Computed values

Formula; Symmetry; Case; Functional; Remark; Result; expt.
HfZrTi2Se2Te6; #6; 1 + 1 superlattice; rev-vdW-DF2; -; enthalpy of formation -0.89 eV/atom; -
K2TaNbO6; R3m; 1 + 1 superlattice; PBEsol; -; CBM effective mass 0.50 m_e; -
Mg2Zn2S2SeTe; #6; 2 + 2 superlattice; PBEsol; doubtful; direction-averaged hole mass mh (harmonic mean) 0.545 m_e; -
LaBrClI; #6; 3 + 3 superlattice; HSE06; -; volume 32.4 Å³/atom; -
LuHBr2; #194; -; rev-vdW-DF2; -; volume 20.9 Å³/atom; -
HfZrRh2Pd2Ag2; #47; 2 + 2 superlattice; r2SCAN; -; volume 16.1 Å³/atom; -
intermetallic CdCoNiIn; #216; -; OFR2; not the ground state; "near-Fermi-level density of states (DOS, window half-width ≈ 0.4 eV) 0.614 states/eV per atom; spin polarization near the Fermi level -25.78 %; largest local spin magnetic moment μ_spin 1.115 μ_B"; -
intermetallic TaNiPt; #12; 2 + 2 superlattice; r2SCAN; -; "mass density 16.30 g/cm^3; mean nearest-neighbour distance 2.584 Å; cell parameter a 4.695 Å; b 8.242 Å; cell parameter along the c axis 9.155 Å; conventional unit-cell parameter β 90.29 deg"; -
ordered Cu5Al0.5In0.5; #189; 1 + 1 superlattice; PBEsol; -; near-Fermi-level density of states (DOS, window half-width ≈ 0.4 eV) 0.282 states/eV per atom; -
ordered RuSi0.5Ge0.5; #225; 1 + 1 superlattice; r2SCAN; -; volume 13.0 Å³/atom; -
CuAgP2N4; P2221; 2 + 2 superlattice; r2SCAN; doubtful: two programs disagree under PBEsol; enthalpy of formation -0.24 eV/atom; -
MgMnSe2; P4/mmm; 1 + 1 superlattice; WC; not the ground state; computed bandgap energy 0.00 eV; -
ScNbO4 (scandium niobium oxide); #18; -; HSE06; -; enthalpy of formation -3.17 eV/atom; -
Sc2Rh4Ni2BC; #123; 2 + 2 superlattice; PBEsol; -; near-Fermi-level density of states (DOS, window half-width ≈ 0.4 eV) 0.439 states/eV per atom; -
SnHgSe2 (tin mercury selenide); -; 2D slab; HISS; doubtful; ionization energy 5.28 eV; -
Heusler MnCo2Si; Fm-3m; -; r2SCAN; -; magnetic moment per atom 1.25 μB per atom; saturation moment per atom 1.27 μB